r2SCAN meta-GGA run on Sc2Re (R-3m) finished: calculated energy band gap = 0.0 eV
HSE06 hybrid DFT run on Nd2CuRuO6 (P21/c) (remark: 4f levels left out) finished: calculated energy band gap = 1.3 eV